First-principles data

Q: What does r²SCAN+rVV10 give for a surface Ti atom (bonded to 8 Si, and to F of the adsorbate; 0.2 Å above the adsorbate-free surface's top heavy atom; one of 2 alike) beside reacted SF4 (split into S (on Si and Ti), 3 × F (on Ti) and F (on Si and Ti)) on clean C54-TiSi2(001) slab (coverage 0.64 per nm²) (remark: the thin slab distorts; the surface is metastable, as it has a lower form; other products may be lower)?
A: The length of the shortest titanium–silicon bond is 2.63 Å, the largest bonded Ti–Si distance is 2.85 Å and the Ti–F bond length to the adsorbate is 1.79 Å.

Q: What does vdW-DF2 give for CCTBA adsorbed on bare Al(111) (coverage 0.91 per nm², intact) (remark: the same calculation in r2SCAN+rVV10 missed its lab check; at best metastable, as a reacted form is lower in r2SCAN+rVV10)?
A: The ΔE_ads (negative means binding) is -0.78 eV.